DFT results

gas-phase reaction Al(CH3O)I2 → Al(CH3O)I + I | a collision-limit estimate on CCSD(T)//PBE0-D3(BJ) with Lindemann falloff (remark: not checked against measurements) | log10 of the upper limit to the rate constant in s⁻¹ at 300 °C in 100 Pa of N2 -13.8
SiHCl3 adsorbed on silanol-terminated α-cristobalite SiO2(101), 4.9 single (non-geminal) silanols per nm², associative (non-dissociative) adsorption at 0.61 nm⁻² | r²SCAN+rVV10 | adsorbate net charge from Bader analysis 0.02 e | vacuum level shift upon adsorption 0.00 eV